Simulation summary

When neutral S on the Se site in a sheet of PbSnSSe (cell size N_atoms = 36) is calculated with HSE06@PBE (remark: doubtful), the electron affinity (EA) is 3.20 eV.